First-principles data

Q: What does HSE06 give for Hf6ZrTiN2 (space group P4/mmm)?
A: The density of states within about 0.2 eV of the Fermi level is 0.699 states/eV per atom.

Task: estimate the PBEsol result for triclinic calcium lanthanum platinum silicide (CaLa3Pt2Si2) (space group P1).
Answer: volume 24.5 Å³/atom

Q: What does MACE-MPA-0 (machine-learned potential) give for tetragonal intermetallic Ru4Cu (space group I4/m)?
A: The volume is 13.5 Å³/atom.

Task: estimate the PBEsol result for hexagonal intermetallic Pu2Co (space group P-62m).
Answer: volume 19.3 Å³/atom

Q: What does PBEsol give for tetragonal Zn4S2SeTe (space group P4/mmm)?
A: The reflectance at 589 nm is 34.29 %, the refractive index at 589 nm is 3.771, the extinction coefficient at 589 nm is 0.440, the refractive index at 193 nm is 1.170 and the extinction coefficient at 193 nm is 2.131.

Task: estimate the HSE06 result for orthorhombic intermetallic RhNiCu2Al4 (space group Imm2).
Answer: density of states within about 0.4 eV of the Fermi level 0.245 states/eV per atom

Q: What does PBEsol give for tetragonal tin silicide (Sn3Si) (space group I-42d)?
A: The volume is 24.0 Å³/atom.

Task: estimate the rev-vdW-DF2 result for trigonal V2Sn3S6Se4 (space group P3m1) (uniaxial strain ε = +1% along [11-20]).
Answer: spin polarisation near the Fermi level 67.84 %, largest spin moment on one atom 1.194 μB, energy relative to the unstrained cell 0.439 meV/atom and uniaxial stress, positive in tension 0.830 GPa